DFT results

optB88-vdW//rev-vdW-DF2 gives the reaction Mo(N(CH3)2)2* → Mo(CH3NCH2)(N(CH3)2)* + H* on Si-terminated Mo3Si(110) (remark: this method puts whole depositions too far uphill) an energy change of the surface reaction, each species adsorbed on its own of 0.22 eV. optB88-vdW//rev-vdW-DF2 predicts that the reaction CoH* → Co* + H* on Co(0001) (remark: this method puts whole depositions too far uphill) has an energy change of the surface reaction, each species adsorbed on its own of -0.31 eV. optB88-vdW//r2SCAN+rVV10 gives the reaction MoOCl4 → MoCl4* + O* on disordered RuO2 layer on Ru(0001), with 3.8 OH per nm² (a model of ruthenium's native oxide) (surface cell area 1.57 nm²) (remark: not checked against measurements; its electronic state is in doubt; one patch of a glass that a learned potential made; the product is barely a minimum; the reference surface relaxed to a lower form; the surface rearranged as it relaxed) a reaction energy with the products still adsorbed, referenced to the separated reactants of -1.25 eV. r2SCAN+rVV10 gives the reaction [C2H5S]* + Hf(NMe2)4 → NMe2* + [C2H5S]Hf(NMe2)3 (Hf(NMe2)4 = tetrakis(dimethylamido)hafnium) at a full inhibitor layer of diethyl sulfide (bound by Et2S → C2H5S* + C2H5*; 2.5 per nm²) on bare Ru(0001) surface (surface cell area 1.57 nm²) (remark: not checked against measurements) an overall reaction energy, separated reactants to separated products of 2.11 eV. r2SCAN+rVV10 predicts that the reaction GaCl3(g) + H* → GaCl2* + HCl(g) (exchange with a surface group; the two bonds swap partners) at a surface Si atom on H-covered Si(110) (1.25 nm² supercell) (remark: not checked against measurements; other bonds change too) has a reaction energy ΔE, separated reactants → separated products of 0.28 eV, a reaction energy excluding product desorption (separated reactants to adsorbed products) of 0.01 eV and an energy of desorption of the gaseous product of 0.27 eV. ωB97M-V//r2SCAN+rVV10 predicts that the reaction Ru(tmm)(CO)3 → Ru(tmm)(CO)2* + CO (Ru(tmm)(CO)3 = tricarbonyl(trimethylenemethane)ruthenium) at a full inhibitor layer of hexafluoroacetylacetone (enol) (bound by Hhfac + NH2* → C5HO2F6* + NH3; 1.7 per nm²), less one molecule per cell, on a-Si3N4 slab terminated by NH2 (4.3 nm⁻²) and NH (4.3 nm⁻²) (surface cell area 1.16 nm²) (remark: not checked against measurements; its edge-sharing tetrahedra may be unusually reactive; one patch of a glass that a learned potential made; the slab has a lower form) has a reaction energy with the products still adsorbed, referenced to the separated reactants of 0.21 eV and an overall reaction energy, separated reactants to separated products of 0.46 eV. r2SCAN+rVV10//rev-vdW-DF2 predicts that CH3CH* dissociation to CH3C* + H* on the RhAl(110) surface exposing both Al and Rh (remark: not checked against measurements) has an energy change of the surface reaction, each species adsorbed on its own of -0.22 eV. rev-vdW-DF2 predicts that the decomposition of surface-bound PF2O to surface-bound PFO and fluorine adatom on Rh(211) (remark: not checked against measurements) has an energy change of the surface reaction, each species adsorbed on its own of -0.03 eV. rev-vdW-DF2//r2SCAN+rVV10 predicts that the reaction O-H* + MoO2Cl2 → O-MoO2Cl* + HCl on SiC (4H polytype, (0001) surface, one OH bound to each top Si) (surface cell area 0.98 nm²) (remark: not checked against measurements; on the hexagonally stacked one of this polytype's two terraces) has a reaction energy with the products still adsorbed, referenced to the separated reactants of -0.45 eV, an overall reaction energy, separated reactants to separated products of -0.15 eV and an energy required to desorb the gaseous product of 0.29 eV. r2SCAN+rVV10//rev-vdW-DF2 gives the reaction HF* → F* + H* on Si/Ti-terminated C54-TiSi2(131) (axes a < b < c) (remark: not checked against measurements) an energy change of the surface reaction, each species adsorbed on its own of -1.42 eV. rev-vdW-DF2 gives the decomposition of surface-bound Ir(CH2CHCH2)2 to surface-bound Ir(CH2CHCH2)(CH2CHCH) and hydrogen adatom on Ir(111) (remark: this method puts whole depositions too far uphill) an energy change of the surface reaction, each species adsorbed on its own of -0.34 eV. rev-vdW-DF2 predicts that CHCO* dissociation into CH* and CO* on Mo(110) (remark: not checked against measurements) has an energy change of the surface reaction, each species adsorbed on its own of -0.22 eV. r2SCAN+rVV10//rev-vdW-DF2 predicts that the reaction BF2* → BF* + F* on W(110) (remark: not checked against measurements) has an energy change of the surface reaction, each species adsorbed on its own of -0.65 eV. rev-vdW-DF2 gives the elementary step *Ti(NH)Br4 → *Ti(HBr)NBr3 on the N/Ti-terminated (100) surface of TiN (remark: this method puts whole depositions too far uphill) an energy change of the surface reaction, each species adsorbed on its own of 1.39 eV. RPBE//r2SCAN+rVV10 predicts that the reaction HexSH → SH* + C6H13* (HexSH = hexanethiol) on bare Cu(111) surface (surface cell area 0.88 nm²) (remark: not checked against measurements) has a reaction energy with the products still adsorbed, referenced to the separated reactants of 0.80 eV. rev-vdW-DF2 predicts that the surface reaction ScCl3(ads) + Al(ads) → ScCl2(ads) + AlCl(ads) on Al/Sc-terminated Al3Sc(111) (remark: this method puts whole depositions too far uphill) has an energy change of the surface reaction, each species adsorbed on its own of 0.73 eV. optB88-vdW//rev-vdW-DF2 gives SiH3Cl* dissociation to SiH2Cl* + H* on the NiSi(111) surface exposing both Ni and Si (remark: not checked against measurements) an energy change of the surface reaction, each species adsorbed on its own of -1.24 eV. RPBE//rev-vdW-DF2 gives the reaction star-C4* → CCC* + C* on Si-terminated tetragonal MoSi2(112) (star-C4: three bare carbon atoms around a fourth) (remark: not checked against measurements; the surface itself rearranges) an energy change of the surface reaction, each species adsorbed on its own of -0.38 eV. rev-vdW-DF2 predicts that the reaction Ni(CH3C(CH2)CH3)Cl* → NiCl* + CH3C(CH2)CH3* on Al/Ni-terminated NiAl(110) (remark: this method puts whole depositions too far uphill) has an energy change of the surface reaction, each species adsorbed on its own of 0.75 eV. optB88-vdW//rev-vdW-DF2 predicts that the transfer of one hydrogen atom from adsorbed CH3CH(CH3)CH3 to the Mo/N-terminated β-Mo2N(001) surface to leave adsorbed CH3C(CH3)CH3 (remark: not checked against measurements) has an energy change of the surface reaction, each species adsorbed on its own of 0.03 eV. rev-vdW-DF2 on r2SCAN+rVV10 geometries predicts that the reaction Si-C + HF → Si-F + H-C of one molecule with one Si-C bond in amorphous SiBCN with 8% H (modelled as Si28B24N54C8H10) (at one 1.9 Å bond picked for a low transition state, with the attacked Si bonded to 3 N and 1 C, and the leaving C to 2 B and 2 Si at angles of 91°, 109° and 118° to the bond) (remark: the same calculation in r2SCAN+rVV10 missed its lab check on reaction energies; the glass is a bond-switching model; this glass's gap and easiest reactions may be those of defects; the molecule splits at another bond first; the attacked bond doesn't fully break) has an energy change on reaction, starting from the free gas and the gas-free glass (negative when favoured) of 0.18 eV. RPBE//r2SCAN+rVV10 gives the reaction O-H* + Si2Cl6 → O-Si(SiCl3)Cl2* + HCl (first ligand exchange; SiCl3 = trichlorosilyl) on hydroxylated bixbyite In2O3(111) with 3.4 bridging OH/nm² (1.78 nm² supercell) (remark: not checked against measurements; other bonds change too) a reaction energy ΔE, separated reactants → separated products of 0.05 eV. r2SCAN+rVV10 predicts that the reaction O-H* + O-Ti(NMe2)3* → (O)2Ti(NMe2)2* + HNMe2 (later ligand exchange; following O-H* + Ti(NMe2)4 → O-Ti(NMe2)3* + HNMe2; the grafted Ti is bonded to one O of the surface) on hydroxylated anatase TiO2(001) with 4.7 terminal OH/nm² (1.28 nm² supercell) (remark: not checked against measurements; may be largely strain) has a net reaction energy to the desorbed, separated products of -0.10 eV, a reaction energy with products still adsorbed of -0.44 eV and an energy of desorption of the gaseous product of 0.34 eV. r2SCAN on r2SCAN+rVV10 geometries predicts that the reaction Si-O + HF → Si-F + H-O of one molecule with one Si-O bond in SiO2 (amorphous, Si:OH = 6:1, model formula Si36O75H6) (local geometry of one site selected for a low transition state: Si–O 1.64 Å, Si–O–Si 120°, 4 O nearest neighbours at the attacked Si, 2 Si at the leaving O) (remark: the same calculation in r2SCAN+rVV10 missed its lab check on reaction energies; the glass is a bond-switching model; counted from a lower form of the glass) has an energy change on reaction, starting from the free gas and the gas-free glass (negative when favoured) of -0.56 eV. ωB97M-V//r2SCAN+rVV10 predicts that the reaction [C6H5N]H* + Hf(NEtMe)4 → [C6H5N]Hf(NEtMe)3* + HNEtMe (Hf(NEtMe)4 = tetrakis(ethylmethylamido)hafnium) at a full inhibitor layer of aniline (bound by aniline + OH* → C6H6N* + H2O; 4.2 per nm²) on a-HfO2 (6.7 OH/nm²) (surface cell area 1.19 nm²) (remark: not checked against measurements; one patch of a glass that a learned potential made) has a reaction energy with the products still adsorbed, referenced to the separated reactants of 1.07 eV and an overall reaction energy, separated reactants to separated products of 0.78 eV. ωB97M-V//r2SCAN+rVV10 gives the reaction OH* + iPrOH → OiPr* + H2O (iPrOH = isopropanol) on methylated amorphous SiO2 as a model for SiOCH, with 2.8 Si–CH3 nm⁻² and 1.4 OH nm⁻² (surface cell area 1.45 nm²) (remark: not checked against measurements; one patch of a glass that a learned potential made; the slab may have a lower form) a reaction energy with the products still adsorbed, referenced to the separated reactants of -0.60 eV, an overall reaction energy, separated reactants to separated products of -0.33 eV and an energy required to desorb the gaseous product of 0.27 eV. r2SCAN+rVV10 gives the reaction Si-O + H2 → Si-H + H-O of one molecule with one Si-O bond in p-OSG (SiCOH) with 2 CH3 per 3 Si (cell composition Si27C18O45H54) (3 typical bonds, averaged) (remark: this method missed its lab check on reaction energies; the glass is a bond-switching model) an energy change on reaction, starting from the free gas and the gas-free glass (negative when favoured) of 1.26 eV. rev-vdW-DF2//r2SCAN+rVV10 gives the reaction HfCp2Me2 → Hf(C5H5)2Me* + Me* (HfCp2Me2 = bis(cyclopentadienyl)dimethylhafnium) on a-Ta2O5 (4.7 OH/nm²) (surface cell area 1.27 nm²) (remark: not checked against measurements; one patch of a glass that a learned potential made; the slab has a lower form) a reaction energy with the products still adsorbed, referenced to the separated reactants of -1.30 eV. r2SCAN+rVV10 gives the reaction Zr-O + H2O → Zr-OH + H-O of one molecule with one Zr-O bond in amorphous ZrSiO4 network (for one 2.23 Å bond chosen as representative, with 7 O around the Zr under attack and 4 Zr around the leaving O, at 97°, 109° and 140° to the bond) (remark: this method missed its lab check on reaction energies; a learned potential made the glass; other bonds change too; the search is unsure in glasses with a metal; the attacked bond doesn't fully break) an energy change on reaction, starting from the free gas and the gas-free glass (negative when favoured) of 0.70 eV. r2SCAN+rVV10 gives the reaction Si-H + HF → Si-F + H2 of one molecule with one Si-H bond in a-Si:H with 10 at.% H (H12Si108 model) (lowest identified by screening such bonds) (remark: this method missed its lab check on reaction energies; a learned potential made the glass; some cells of the glass have a lower form) a reaction energy ΔE (from the isolated molecule and bare glass, byproduct released as gas, negative if favorable) of -1.16 eV. r2SCAN+rVV10 predicts that the reaction [C3H7O]* + MoO2Cl2 → Cl* + [C3H7O]MoO2Cl at a full inhibitor layer of isopropanol (bound by iPrOH + OH* → C3H7O* + H2O; 3.6 per nm²), less one molecule per cell, on a-Al2O3 (7.2 OH/nm²) (surface cell area 1.11 nm²) (remark: not checked against measurements; one patch of a glass that a learned potential made; the slab has a lower form) has a reaction energy with the products still adsorbed, referenced to the separated reactants of -0.84 eV and an overall reaction energy, separated reactants to separated products of -0.14 eV. r2SCAN+rVV10//rev-vdW-DF2 gives the reaction W(CH3C(CH2)(CH3)N)((CH3)3CN)* → W((CH3)3CN)* + CH3C(CH2)(CH3)N* on Si-terminated tetragonal WSi2(112) (remark: this method puts whole depositions too far uphill) an energy change of the surface reaction, each species adsorbed on its own of 0.21 eV.